PBEsol predicts that CoIrAl₂ [Fm3̄m] (in the LiIrAl₂ lattice) has an average DOS within approximately ±0.2 eV of the Fermi level of 0.451 states/eV per atom, a Fermi velocity averaged over the Fermi surface of 3.266 10⁵ m/s and a max. atomic spin moment ms of 0.010 Bohr magnetons. PBEsol gives Mg4CuSe5 [I4/mmm] an average DOS within approximately ±0.2 eV of the Fermi level of 0.317 states/eV per atom. r2SCAN predicts that TaAg2 [I4/mmm] (at 9 GPa) has an average DOS within approximately ±0.2 eV of the Fermi level of 0.618 states/eV per atom and a Fermi velocity averaged over the Fermi surface of 6.263 10⁵ m/s. PET-OMat-S (machine-learned potential) predicts that CuCo4Ni3 [P-4m2] has a formation enthalpy of 0.03 eV/atom.